Simulation summary

With r2SCAN meta-GGA, we obtain for the (101̄1) facet of Sc₂ZnN in P6₃/mmc a surface energy per unit area of 1.3 J/m2. Calculations on TlSn₂Te₃ in P3̄m1 with r2SCAN meta-GGA yield a formation energy from the elements of -0.3 eV per atom. With r2SCAN meta-GGA, we obtain for the (101) facet of Pb₃TiO₅ in P2₁ an ionization potential of 5.5 eV. With r2SCAN meta-GGA, we obtain for Bi8CuIn3Nb4O28 in P1 a formation energy from the elements of -1.9 eV per atom. With r2SCAN meta-GGA, we obtain for calcite-type CrBO₃ a formation energy from the elements of -2.5 eV per atom. With r²SCAN+rVV10, we obtain for Ga₂CrTe₄ in P3̄m1 a D_calc of 5.65 g/cm³, a formation energy with respect to competing phases of 43 meV atom⁻¹, an atomisation energy per atom of 3.21 eV per atom and a density of states at the Fermi level of 0.35 per eV per atom. With r2SCAN meta-GGA, we obtain for Sr₂Al₆O₁₁ in Pnnm a particle elongation (Gibbs–Wulff construction) of 1.01, an equilibrium crystal shape (ECS) flatness of 1.13, a proportion of the equilibrium particle surface occupied by the dominant facet type of 17 %, a weighted surface energy γ̄ (Wulff shape) of 1.71 J/m2, a formation energy E_f of 5 nm NPs of -3.172 eV per atom and an equilibrium morphology sphericity of 0.95. Calculations on the (202̄1) facet of TiMnGe in P6̄2m with r2SCAN meta-GGA yield a surface energy per unit area of 1.8 J/m2. Calculations on β-NaFeO2-type MgSiN₂ with r2SCAN meta-GGA yield a cell volume per atom of 11 Å³/atom. Calculations on CuSi₂ in Fm3̄m with r2SCAN meta-GGA yield a magnetization M of 0.0 μB/atom. Calculations on NbO(AsO4) in P4/n with HSE06 hybrid DFT yield a calculated Eg of 4.8 eV. With r2SCAN meta-GGA, we obtain for the (101̄0) facet of Mo₂GaC MAX phase an E_ads(O) from r2SCAN of -0.90 eV, an E_ads(N) from r2SCAN of -0.72 eV and a r²SCAN adsorption energy difference ΔE_N* − ΔE_O* of 0.172 eV.